DFT results

AlN (space group P63mc), ordered alloy with Ca on 1 of 8 Al sites, wurtzite structure, neutral Al7CaN8 cell of symmetry Cm, in tension along [0001], other stresses relaxed
functional: DFT (PBEsol)
remark: the cell distorts with no load, and only one orientation of that was followed
true tensile stress (at 13% tensile strain): 29.6 GPa
true tensile stress (at 13.8% tensile strain): 29.3 GPa
true tensile stress (at 15% tensile strain): 22.4 GPa